First-principles data

Formula	Symmetry	System	Method	Result
HfZrO4	Cmmm	interstitial Ta	DD-RSH-CAM	distance from the Ta atom to its nearest neighbour, O (charge +5) 1.92 Å; distance from the Ta atom to its nearest neighbour, O (charge +4) 1.96 Å; distance from the Ta atom to its nearest neighbour, O (charge +3) 1.99 Å; distance from the Ta atom to its nearest neighbour, O (charge +2) 2.09 Å; distance from the Ta atom to its nearest neighbour, O (charge +1) 2.16 Å; distance from the Ta atom to its nearest neighbour, O (charge 0) 2.16 Å
ZrO2	Pca21	Ta on Zr's site	DD-RSH-CAM	distance from the Ta atom to its nearest neighbour, O (charge +1) 1.91 Å; displacement of the Ta atom from the lattice site (charge +1) 0.02 Å; distance from the Ta atom to its nearest neighbour, O (charge 0) 2.00 Å; displacement of the Ta atom from the lattice site (charge 0) 0.04 Å; distance from the Ta atom to its nearest neighbour, O (charge -1) 2.12 Å; displacement of the Ta atom from the lattice site (charge -1) 0.05 Å